Task: estimate the r2SCAN+rVV10 result for an O atom (in a molecule with no bond to the surface; bonded to C; accepting an H bond from N) of intact adsorbed acetic acid on a-Si$_3$N$_4$ with 4.3 NH$_2$/nm² and 4.3 NH/nm² (adsorption density 0.86 nm⁻²) (remark: one small patch, and a learned potential made the glass; the surface is metastable, as it has a lower form).
Answer: O–C bond length 1.22 Å, r(H···A) as hydrogen-bond acceptor from N–H 1.90 Å and height relative to the topmost heavy atom of the surface before adsorption 0.5 Å

Task: estimate the r2SCAN+rVV10 result for an O atom (in C3H9O3Sn; bonded to C and Sn; one of 2 alike) of the adsorbed product of the step O-H* + Sn(OMe)4 → O-Sn(OMe)3* + MeOH on hydroxylated w-ZnO(0001) with a bridging OH coverage of 5.6 nm⁻² (adsorption density 0.92 nm⁻²) (remark: the slab has an unscreened polarization field; the product may have lower forms).
Answer: O–C bond length 1.40 Å, O–Sn bond length 2.04 Å and height relative to the topmost heavy atom of the surface before adsorption 1.7 Å

Task: estimate the r2SCAN+rVV10 result for an O atom (bonded to C and Ti, and to Si of the surface; one of 3 alike) of intact adsorbed Ti(OMe)4 on clean Si-Co-Si trilayer-terminated CoSi$_2$(111) (adsorption density 0.91 nm⁻²).
Answer: O–C bond length 1.44 Å, O–Ti bond length 1.96 Å, distance from adsorbate O to the bonded surface Si atom 1.78 Å and height relative to the topmost heavy atom of the surface before adsorption 1.7 Å

Task: estimate the r2SCAN+rVV10 result for an O atom (bonded to C) of intact adsorbed CO on bare GaAs(110) (coverage 0.74 per nm²).
Answer: O–C bond length 1.13 Å and height relative to the topmost heavy atom of the surface before adsorption 2.3 Å

Q: What does r2SCAN+rVV10 give for an O atom (in C4H10AlO; bonded to C and Al) of the adsorbed product of the step Ge-H* + AlMe2(OiPr) → Ge-AlMe(OiPr)* + CH4 on germanium (100) surface in the 2×1 reconstruction with one hydrogen atom bonded to each dimer atom (adsorption density 0.78 nm⁻²) (remark: the product may have lower forms)?
A: The O–C bond length is 1.42 Å, the O–Al bond length is 1.69 Å and the height relative to the topmost heavy atom of the surface before adsorption is 3.5 Å.